First-principles data

GeSnO2 (P4mm) was studied in r2SCAN meta-GGA, where its K0 equals 42 GPa.